First-principles data

Calculations on Ba3Ti2SnO9 (Cmmm) with LAK yield a me* of 2.27 m_e.